Calculated properties

- Zn3TeSe2 in Cc, at 300 K: r²SCAN+rVV10 lattice contribution to the thermal conductivity along a within one grain of size 100 nm 5.3 W m-1 K-1, lattice thermal conductivity along the b axis within a single 100 nm grain 4.8 W m-1 K-1, c-axis lattice thermal conductivity of a single 100 nm grain 5.4 W m-1 K-1
- InAl2CrS6 in C2/c, at 300 K: r2SCAN lattice contribution to the thermal conductivity along a within one grain of size 100 nm 2.0 W m-1 K-1, lattice thermal conductivity along the b axis within a single 100 nm grain 2.0 W m-1 K-1, c-axis lattice thermal conductivity of a single 100 nm grain 2.7 W m-1 K-1
- SrCa2S3 in Immm, at 300 K: r2SCAN lattice contribution to the thermal conductivity along a within one grain of size 100 nm 6.5 W m-1 K-1, lattice thermal conductivity along the b axis within a single 100 nm grain 6.1 W m-1 K-1, c-axis lattice thermal conductivity of a single 100 nm grain 4.4 W m-1 K-1
- tetragonal LuOBr in P4/nmm, absolute temperature 300 K: r²SCAN+rVV10 lattice contribution to the thermal conductivity along a within one grain of size 100 nm 6.4 W m-1 K-1, lattice thermal conductivity along the b axis within a single 100 nm grain 6.4 W m-1 K-1, c-axis lattice thermal conductivity of a single 100 nm grain 0.53 W m-1 K-1
- monoclinic In3AsTe3 in Cm, absolute temperature 300 K: r²SCAN+rVV10 lattice contribution to the thermal conductivity along a within one grain of size 100 nm 1.2 W m-1 K-1, lattice thermal conductivity along the b axis within a single 100 nm grain 2.6 W m-1 K-1, c-axis lattice thermal conductivity of a single 100 nm grain 1.3 W m-1 K-1
- orthorhombic BaYAgTe2Se in Cmcm, absolute temperature 600 K: r²SCAN+rVV10 lattice contribution to the thermal conductivity along a within one grain of size 100 nm 0.96 W m-1 K-1, lattice thermal conductivity along the b axis within a single 100 nm grain 0.55 W m-1 K-1, c-axis lattice thermal conductivity of a single 100 nm grain 0.79 W m-1 K-1
- FeCO3 in C2/c, at 600 K: r²SCAN+U lattice contribution to the thermal conductivity along a within one grain of size 100 nm 3.8 W m-1 K-1, lattice thermal conductivity along the b axis within a single 100 nm grain 3.4 W m-1 K-1, c-axis lattice thermal conductivity of a single 100 nm grain 3.4 W m-1 K-1
- calcium-ferrite-type CaGa2O4 in Pnma, at 300 K: r2SCAN lattice contribution to the thermal conductivity along a within one grain of size 100 nm 4.6 W m-1 K-1, lattice thermal conductivity along the b axis within a single 100 nm grain 8.5 W m-1 K-1, c-axis lattice thermal conductivity of a single 100 nm grain 4.5 W m-1 K-1
- monoclinic Cu2CdSnTe3S in Cm, absolute temperature 300 K: r²SCAN+rVV10 lattice contribution to the thermal conductivity along a within one grain of size 100 nm 2.4 W m-1 K-1, lattice thermal conductivity along the b axis within a single 100 nm grain 2.2 W m-1 K-1, c-axis lattice thermal conductivity of a single 100 nm grain 1.8 W m-1 K-1
- orthorhombic Ho2S3 in Pnma, absolute temperature 300 K: r2SCAN lattice contribution to the thermal conductivity along a within one grain of size 100 nm 2.1 W m-1 K-1, lattice thermal conductivity along the b axis within a single 100 nm grain 3.3 W m-1 K-1, c-axis lattice thermal conductivity of a single 100 nm grain 2.0 W m-1 K-1
- Li2BaMg(PO4)2 in P-3, at 300 K: r2SCAN lattice contribution to the thermal conductivity along a within one grain of size 100 nm 2.6 W m-1 K-1, lattice thermal conductivity along the b axis within a single 100 nm grain 2.6 W m-1 K-1, c-axis lattice thermal conductivity of a single 100 nm grain 1.7 W m-1 K-1
- Mn2Ge3O8 in C2/m, at 300 K: r²SCAN+U lattice contribution to the thermal conductivity along a within one grain of size 100 nm 5.3 W m-1 K-1, lattice thermal conductivity along the b axis within a single 100 nm grain 7.3 W m-1 K-1, c-axis lattice thermal conductivity of a single 100 nm grain 8.1 W m-1 K-1
- trigonal SrZn2P2 in P-3m1, absolute temperature 300 K: r2SCAN lattice contribution to the thermal conductivity along a within one grain of size 100 nm 5.6 W m-1 K-1, lattice thermal conductivity along the b axis within a single 100 nm grain 5.6 W m-1 K-1, c-axis lattice thermal conductivity of a single 100 nm grain 3.4 W m-1 K-1
- monoclinic HfTiS6 in Pm, absolute temperature 600 K: r²SCAN+rVV10 lattice contribution to the thermal conductivity along a within one grain of size 100 nm 2.7 W m-1 K-1, lattice thermal conductivity along the b axis within a single 100 nm grain 4.9 W m-1 K-1, c-axis lattice thermal conductivity of a single 100 nm grain 0.48 W m-1 K-1
- double perovskite Ca2CoWO6, absolute temperature 600 K: r²SCAN+U lattice contribution to the thermal conductivity along a within one grain of size 100 nm 2.3 W m-1 K-1, lattice thermal conductivity along the b axis within a single 100 nm grain 2.2 W m-1 K-1, c-axis lattice thermal conductivity of a single 100 nm grain 2.3 W m-1 K-1
- Ruddlesden–Popper Ca3Mn2O7 in Cmc2_1, absolute temperature 600 K: r²SCAN+U lattice contribution to the thermal conductivity along a within one grain of size 100 nm 2.2 W m-1 K-1, lattice thermal conductivity along the b axis within a single 100 nm grain 2.5 W m-1 K-1, c-axis lattice thermal conductivity of a single 100 nm grain 2.6 W m-1 K-1
- monoclinic Mg2V2O7 in C2/c, absolute temperature 600 K: r2SCAN lattice contribution to the thermal conductivity along a within one grain of size 100 nm 1.7 W m-1 K-1, lattice thermal conductivity along the b axis within a single 100 nm grain 1.7 W m-1 K-1, c-axis lattice thermal conductivity of a single 100 nm grain 2.2 W m-1 K-1
- Ba4CaSe5 in R-3m, at 600 K: r²SCAN+rVV10 lattice contribution to the thermal conductivity along a within one grain of size 100 nm 1.6 W m-1 K-1, lattice thermal conductivity along the b axis within a single 100 nm grain 1.6 W m-1 K-1, c-axis lattice thermal conductivity of a single 100 nm grain 1.3 W m-1 K-1
- orthorhombic BaSrSi in Pnma, absolute temperature 600 K: r2SCAN lattice contribution to the thermal conductivity along a within one grain of size 100 nm 0.59 W m-1 K-1, lattice thermal conductivity along the b axis within a single 100 nm grain 0.61 W m-1 K-1, c-axis lattice thermal conductivity of a single 100 nm grain 0.55 W m-1 K-1
- rhombohedral Sc3IrO6 in R-3, absolute temperature 300 K: r2SCAN lattice contribution to the thermal conductivity along a within one grain of size 100 nm 6.9 W m-1 K-1, lattice thermal conductivity along the b axis within a single 100 nm grain 6.9 W m-1 K-1, c-axis lattice thermal conductivity of a single 100 nm grain 6.2 W m-1 K-1
- trigonal CaBe2As2 in P-3m1, absolute temperature 600 K: r2SCAN lattice contribution to the thermal conductivity along a within one grain of size 100 nm 10 W m-1 K-1, lattice thermal conductivity along the b axis within a single 100 nm grain 10 W m-1 K-1, c-axis lattice thermal conductivity of a single 100 nm grain 5.0 W m-1 K-1
- Sr5Cr2N6 in C2/c, at 300 K: r2SCAN lattice contribution to the thermal conductivity along a within one grain of size 100 nm 1.4 W m-1 K-1, lattice thermal conductivity along the b axis within a single 100 nm grain 1.2 W m-1 K-1, c-axis lattice thermal conductivity of a single 100 nm grain 1.1 W m-1 K-1
- tetragonal K2PdH4 in I4/mmm, absolute temperature 300 K: r2SCAN lattice contribution to the thermal conductivity along a within one grain of size 100 nm 2.5 W m-1 K-1, lattice thermal conductivity along the b axis within a single 100 nm grain 2.5 W m-1 K-1, c-axis lattice thermal conductivity of a single 100 nm grain 2.2 W m-1 K-1
- monoclinic SnI2O6F2 in P2_1, absolute temperature 300 K: r²SCAN+rVV10 lattice contribution to the thermal conductivity along a within one grain of size 100 nm 3.1 W m-1 K-1, lattice thermal conductivity along the b axis within a single 100 nm grain 0.83 W m-1 K-1, c-axis lattice thermal conductivity of a single 100 nm grain 2.7 W m-1 K-1
- monoclinic La2ScAlS6 in P2_1/c, absolute temperature 600 K: r2SCAN lattice contribution to the thermal conductivity along a within one grain of size 100 nm 1.1 W m-1 K-1, lattice thermal conductivity along the b axis within a single 100 nm grain 1.1 W m-1 K-1, c-axis lattice thermal conductivity of a single 100 nm grain 1.3 W m-1 K-1
- YScO2Se in P21/m, at 300 K: r2SCAN lattice contribution to the thermal conductivity along a within one grain of size 100 nm 3.1 W m-1 K-1, lattice thermal conductivity along the b axis within a single 100 nm grain 7.7 W m-1 K-1, c-axis lattice thermal conductivity of a single 100 nm grain 4.5 W m-1 K-1
- orthorhombic Ba4InTaO8 in Cmmm, absolute temperature 300 K: r2SCAN lattice contribution to the thermal conductivity along a within one grain of size 100 nm 2.7 W m-1 K-1, lattice thermal conductivity along the b axis within a single 100 nm grain 2.0 W m-1 K-1, c-axis lattice thermal conductivity of a single 100 nm grain 2.6 W m-1 K-1
- monoclinic CrP2O8 in C2/c, absolute temperature 300 K: r2SCAN lattice contribution to the thermal conductivity along a within one grain of size 100 nm 6.9 W m-1 K-1, lattice thermal conductivity along the b axis within a single 100 nm grain 4.7 W m-1 K-1, c-axis lattice thermal conductivity of a single 100 nm grain 2.9 W m-1 K-1
- rhombohedral Mg2InSbO6 in R3, absolute temperature 600 K: r2SCAN lattice contribution to the thermal conductivity along a within one grain of size 100 nm 3.7 W m-1 K-1, lattice thermal conductivity along the b axis within a single 100 nm grain 3.7 W m-1 K-1, c-axis lattice thermal conductivity of a single 100 nm grain 3.8 W m-1 K-1
- rhombohedral CdS in R3m, absolute temperature 300 K: r²SCAN+rVV10 lattice contribution to the thermal conductivity along a within one grain of size 100 nm 5.0 W m-1 K-1, lattice thermal conductivity along the b axis within a single 100 nm grain 5.0 W m-1 K-1, c-axis lattice thermal conductivity of a single 100 nm grain 4.3 W m-1 K-1
- quartz-type BPO4 in P3121, at 300 K: r2SCAN lattice contribution to the thermal conductivity along a within one grain of size 100 nm 7.2 W m-1 K-1, lattice thermal conductivity along the b axis within a single 100 nm grain 7.2 W m-1 K-1, c-axis lattice thermal conductivity of a single 100 nm grain 14 W m-1 K-1
- triclinic CoNi7Si8 in P-1, absolute temperature 300 K: r2SCAN (remark: metallic, and in good metals electrons carry most of the heat; the lattice part leaves out scattering by electrons, so may be too high) lattice contribution to the thermal conductivity along a within one grain of size 100 nm 6.8 W m-1 K-1, lattice thermal conductivity along the b axis within a single 100 nm grain 6.7 W m-1 K-1, c-axis lattice thermal conductivity of a single 100 nm grain 6.3 W m-1 K-1